First-principles data

Calculations on an O atom (bonded to 2 In, 1 Ga and 1 Zn; to 2 In and 1 Ga without the defect; 2.05 Å from the defect) at an O vacancy (charge 0; the missing O was bonded to 2 In and 1 Zn; nearest metals In at 1.8 Å, In at 1.9 Å, Zn at 2.0 Å, Ga at 3.0 Å and Zn at 3.4 Å) in amorphous InGaZnO4 quenched at 3 K/ps with r2SCAN meta-GGA (remark: not checked against measurements; a learned potential made the glass; with the core hole its sign may differ) yield an initial-state O 1s binding energy relative to the average for oxygen in the defect-free film of 0.25 eV and a change in the atom's initial-state O 1s binding energy on introducing the defect of 0.37 eV.